DFT results

Task: estimate the GFN1-xTB (tight binding) result for SnGe3 [P-4m2] (-1% biaxial strain in the (100) plane).
Answer: frequency of the lowest Γ-point optical mode (negative values denote imaginary frequencies) 45.23 cm⁻¹

Task: estimate the PBEsol result for Pt$_{3}$GeSi [Cmcm, #63].
Answer: mean density of states in a window of roughly ±0.2 eV centred on E$_{F}$ 0.345 states/eV per atom

Task: estimate the PBE result for InAl3As4 [P-43m] (+1.5% uniaxial strain along [001]).
Answer: orientationally averaged effective hole mass (harmonic average) 0.185 m0, strain energy E$_{s}$ 1.113 meV atom⁻¹ and uniaxial stress (tension positive) 0.990 GPa

Q: What does PBE give for TaNb$_{3}$N$_{4}$ [P$\bar{6}$m2, #187] ((0001)-plane biaxial strain: +1.5%)?
A: The out-of-plane strain ε$_{⊥}$ for the (0001) orientation is -0.497 %.

Task: estimate the PW91 result for Ta2Co [I4/mcm].
Answer: mean density of states in a window of roughly ±0.2 eV centred on E$_{F}$ 0.875 states/eV per atom

Task: estimate the PBEsol result for SiCO$_{4}$ [P2$_{1}$, #4] (under biaxial strain of +2.4% in the (010) plane, other dimensions fixed).
Answer: strain energy E$_{s}$ 6.195 meV atom⁻¹ and avg. in-plane stress (+ = tension) 3.701 GPa

Q: What does PBEsol give for MgPbO3 [Pnma] (at 5 GPa)?
A: The computed bandgap is 0.59 eV.

Q: What does PBE give for ZrSnO4 [Pc]?
A: The computed bandgap is 2.82 eV.